Computed values

| Compound | Space group | Case | Theory | Result |
|---|---|---|---|---|
| orthorhombic Cs<sub>8</sub>(N<sub>3</sub>)<sub>7</sub>(OH) | Pmm2 | (111) facet | r2SCAN meta-GGA | surface formation energy 0.18 J m-2 |
| TiSb2 | I4/mcm | (110) surface | r2SCAN+rVV10 | work function Φ 5.01 eV |
| orthorhombic Lu<sub>3</sub>Pd<sub>5</sub> | Cmcm | (112) facet | r2SCAN+rVV10 | surface formation energy 1.66 J m-2 |
| orthorhombic Ba<sub>2</sub>NdN<sub>2</sub> | Immm | - | r2SCAN+rVV10 | bulk modulus B 50 GPa |